First-principles data

* MoV (#221): optB88-vdW formation energy per atom -0.13 eV per atom
* Ca3S2Se (#164): r²SCAN+D4 (remark: doubtful: it includes the strain energy of another functional's geometry) formation energy per atom -2.43 eV per atom